DFT results

| formula | symmetry | system | functional | calculated electronic band gap [eV] | lab value |
|---|---|---|---|---|---|
| tetragonal Sc-Hf-Ru compound Sc4HfRu | P4/mmm, No. 123 | (110) facet, t_film = 9.0 Å | PBEsol | 0.00 | - |
| orthorhombic LaHCl2 | Cmcm, No. 63 | - | DD-r2SCANH+SOC | 7.06 | - |
| triclinic LaLu3W6O24 (lanthanum lutetium tungsten oxide) | P1, No. 1 | - | PBEsol | 3.55 | - |
| CaCuO2 | Cmmm | (110) surface, 18.9 Å film | HISS | 0.00 | bulk CaCuO2 (P4/mmm): band gap 1.5 eV |